When the (001) ScIrGa surface [Pnma] (thickness t = 3.7 Å) is calculated with PBEsol, the specific surface energy is 1.70 J/m².

When the (100) CdHg2S3 surface [Cmc21] (thickness t = 18.6 Å) is calculated with PBEsol, the specific surface energy is 0.22 J/m².

When the (10-10) Pd6InBi2 surface [P-62m] (thickness t = 6.5 Å) is calculated with PBEsol, the specific surface energy is 1.09 J/m².

When the (010) FeIr5 surface [Cm] (thickness t = 8.1 Å) is calculated with r²SCAN, the specific surface energy is 2.96 J/m².

We ran LDA on the (100) surface of ScCuB [Cmcm] (5.1 Å film) (remark: doubtful: it includes the strain energy of another functional's geometry) and found that its specific surface energy is 2.51 J/m².

When the (10-10) Mo2Zn surface [P-3m1] (thickness t = 7.7 Å) is calculated with LDA (remark: doubtful: it includes the strain energy of another functional's geometry), the specific surface energy is 3.27 J/m².

We ran PET-OMat-S (machine-learned potential) on the (10-10) surface of Y3Cu2In3 [P-62m] (12.9 Å film) and found that its specific surface energy is 1.15 J/m².

When the (110) Fe4Pt4Ni surface [I4/mmm] (thickness t = 11.4 Å) is calculated with PBEsol, the specific surface energy is 2.53 J/m².

We ran MS1 on the (11-20) surface of LaAuSi [P-6m2] (8.6 Å film) (remark: doubtful: it includes the strain energy of another functional's geometry) and found that its specific surface energy is 1.22 J/m².

When the (100) TaNi5 surface [C2/m] (thickness t = 11.4 Å) is calculated with EAM (force field), the specific surface energy is 2.02 J/m².

We ran LDA on the (010) surface of TiMo3 [Cmmm] (6.7 Å film) (remark: doubtful: it includes the strain energy of another functional's geometry) and found that its specific surface energy is 3.12 J/m².

We ran LDA on the (110) TiPtCuAl surface [F-43m] (thickness t = 10.8 Å) (remark: doubtful: it includes the strain energy of another functional's geometry) and found that its specific surface energy is 1.99 J/m².

When the (10-10) Co2Ni2Cu surface [P-3m1] (thickness t = 6.4 Å) is calculated with PET-OMat-S (machine-learned potential), the specific surface energy is 2.53 J/m².

We ran HSE06 on the (100) Ca6ZnAl surface [I4/mmm] (thickness t = 10.5 Å) (remark: doubtful: it includes the strain energy of another functional's geometry) and found that its specific surface energy is 0.54 J/m².

When the (100) Nb6VPd surface [I4/mmm] (thickness t = 9.1 Å) is calculated with HSE06 (remark: doubtful: it includes the strain energy of another functional's geometry), the specific surface energy is 2.29 J/m².

We ran HSE12 on the (100) Ta5Mo surface [C2/m] (thickness t = 14.7 Å) (remark: doubtful: it includes the strain energy of another functional's geometry) and found that its specific surface energy is 2.66 J/m².

We ran HSE06 on the (11-20) PtPd5 surface [P-6m2] (thickness t = 4.1 Å) (remark: doubtful: it includes the strain energy of another functional's geometry) and found that its specific surface energy is 1.64 J/m².

We ran r2SCAN+rVV10 on the (11-20) CsAuF6 surface [R-3m] (thickness t = 16.1 Å) and found that its specific surface energy is 0.17 J/m².

When the (110) surface of Eu2RuH6 [Fm-3m] (10.4 Å film) is calculated with PBEsol, the specific surface energy is 0.82 J/m².

When the (110) V5Cr4Zn surface [P4/mmm] (thickness t = 4.1 Å) is calculated with HISS (remark: doubtful: it includes the strain energy of another functional's geometry), the specific surface energy is 2.97 J/m².

We ran MACE-MPA-0 (machine-learned potential) on the (11-20) CoSb2O6 surface [P-31m] (thickness t = 10.4 Å) (remark: not the ground state) and found that its specific surface energy is 1.06 J/m².

When the (11-20) AgCl surface [R3m] (thickness t = 6.3 Å) is calculated with rev-vdW-DF2 (remark: doubtful: it includes the strain energy of another functional's geometry), the specific surface energy is 0.18 J/m².

When the (110) IrRhIn2 surface [Fm-3m] (thickness t = 4.5 Å) is calculated with HSE06 (remark: doubtful: it includes the strain energy of another functional's geometry), the specific surface energy is 1.43 J/m².

When the (100) TlNbOF4 surface [C2] (thickness t = 9.3 Å) is calculated with PBEsol, the specific surface energy is 0.09 J/m².

We ran r²SCAN on the (10-10) YNi4GaAl2 surface [R-3m] (thickness t = 5.8 Å) and found that its specific surface energy is 1.88 J/m².

When the (110) surface of NbIr4Al5 [P4/mmm] (4.2 Å film) is calculated with HSE06 (remark: doubtful: it includes the strain energy of another functional's geometry), the specific surface energy is 2.28 J/m².

We ran GAM on the (110) Pt5Pd surface [P4/mmm] (thickness t = 7.8 Å) (remark: doubtful: it includes the strain energy of another functional's geometry) and found that its specific surface energy is 1.57 J/m².

When the (110) PbCO2Cl surface [C2/m] (thickness t = 16.6 Å) is calculated with LDA (remark: doubtful: it includes the strain energy of another functional's geometry), the specific surface energy is 0.29 J/m².

We ran HISS on the (010) SrWGaO5 surface [C2/c] (thickness t = 9.1 Å) (remark: doubtful: it includes the strain energy of another functional's geometry) and found that its specific surface energy is 0.54 J/m².

When the (11-20) MgCdZn2Te4 surface [P3m1] (thickness t = 4.4 Å) is calculated with vdW-DF2 (remark: doubtful: it includes the strain energy of another functional's geometry), the specific surface energy is 0.22 J/m².

When the (001) NbO2 surface [P21/c] (thickness t = 10.1 Å) is calculated with r²SCAN, the specific surface energy is 1.06 J/m².

When the (100) surface of MgIrZn2 [I-4m2] (5.6 Å film) is calculated with LDA (remark: doubtful: it includes the strain energy of another functional's geometry), the specific surface energy is 1.98 J/m².